Computed values

[r²SCAN+rVV10] slab model of the orthorhombic Pca21 Hf0.5Zr0.5O2 (001) surface (free-standing, 6 cation layers), polar axis c, Hf and Zr in alternate planes, 1×2 cell, with 2 × (OH⁻ added on the positive face and H⁺ added on the negative face), doped with 1 La for Hf and 1 F for O per 53 Å² cell, dopants in the middle layers (remark: not checked against measurements; includes a lasting rearrangement of the host): mean La ECoN = 7.7, avg. bond length (La) = 2.422 Å, avg. La partial charge (Bader) = 2.17 e, mean cation CN of F = 3, avg. bond length (F) = 2.310 Å, avg. F partial charge (Bader) = -0.80 e